Computed values

With r²SCAN+rVV10, we obtain for a surface O atom (bonded to H and Zn, and to In of the adsorbate; 0.5 Å above the adsorbate-free surface's top heavy atom) beside the adsorbed product of the step O-H* + In(acac)3 → O-In(acac)2* + Hacac on (0001)-oriented wurtzite-phase ZnO, surface-hydroxylated to 5.6 bridging OH groups/nm² (surface coverage 0.92 nm⁻²) (remark: the slab has an unscreened polarization field; the product may have lower forms) a bond length O-H of 0.96 Å, a bond length O-Zn of 1.99 Å and a bond length O-In (to the adsorbate) of 2.17 Å.
Calculations on a surface O atom (bonded to H and 2 Mo; donating an H bond to O; 0.5 Å above the adsorbate-free surface's top heavy atom) beside reacted BuPO3H2 (split into C4H10O3P (on Mo) and H (on O)) on Mo(110), with half a layer of O in threefold hollows (2×1) (coverage 0.55 per nm²) with r²SCAN+rVV10 (remark: other products may be lower) yield a bond length O-H of 0.97 Å, a shortest bond length O-Mo of 2.08 Å, a longest bond length O-Mo of 2.11 Å and a hydrogen-bond length from H to its acceptor (donated to O) of 1.88 Å.
With r²SCAN+rVV10, we obtain for a surface O atom (bonded to H and Si, and to Si of the adsorbate; donating an H bond to O; level with the adsorbate-free surface's top heavy atom) beside intact adsorbed SiF2 on dimerized Si(100) (2×1) fully covered by OH/H pairs, one per dimer, with the OH groups in line along one side of the row (surface coverage 0.85 nm⁻²) (remark: the surface is metastable, as it has a lower form; at best metastable, as a reacted form is lower) a bond length O-H of 0.98 Å, a bond length O-Si of 1.76 Å, a bond length O-Si (to the adsorbate) of 1.92 Å and a hydrogen-bond length from H to its acceptor (donated to O) of 1.97 Å.
With r²SCAN+rVV10, we obtain for a surface O atom (bonded to H and 2 Ti; 1.3 Å below the adsorbate-free surface's top heavy atom) beside intact adsorbed SiHCl3 on hydroxyl-covered anatase TiO2(001) with a terminal OH density of 4.7 × 10¹⁴ cm⁻² (surface coverage 0.78 nm⁻²) (remark: the real surface's full reconstruction is left out) a bond length O-H of 0.97 Å, a shortest bond length O-Ti of 1.90 Å and a longest bond length O-Ti of 2.14 Å.